Calculated properties

| formula | space group | case | theory | remark | calculated band gap [eV] |
|---|---|---|---|---|---|
| Mn2InSbO6 | R3 | - | HSE06 | not the ground state | 1.5 |
| GaClBr2 | P1 | - | DD-RSH-CAM+SOC | - | 5.0 |
| CsK3Au2Bi2 | Pm | - | TASK | - | 1.8 |
| IrNiCu | I4mm | - | HSE06 | - | 0.0 |
| BeZnSTe | R3m | +1.6% uniaxial strain along [0001], other dimensions held | LDA | - | 0.7 |
| DyCoSi | P4/nmm | - | HSE06 | - | 0.0 |
| WSTe | P-3m1 | +2.4% (0001) biaxial strain, out-of-plane dimension fixed | HSE06+D3(BJ) | - | 0.6 |
| Ba2ZnTe2F2 | P-4m2 | - | AM05 | - | 1.5 |